[r2SCAN+U] Co3TeCl4 (I212121): ρ = 2.70 g/cc, energy relative to competing phases = 75 meV per atom
[r2SCAN+rVV10] Tl₃TmTe₆ (C2/m): ρ = 7.63 g/cc, energy relative to competing phases = 44 meV per atom, density of states at the Fermi energy = 0.02 per eV per atom
[r2SCAN meta-GGA] BeCN₂ (Pc): ρ = 2.19 g/cc, energy relative to competing phases = 5 meV per atom, crystal binding energy relative to isolated atoms = 5.84 eV per atom
[r2SCAN+U] Cs8Mn3F16 (P4/mmm): ρ = 4.45 g/cc, energy relative to competing phases = 46 meV per atom, density of states at the Fermi energy = 0.09 per eV per atom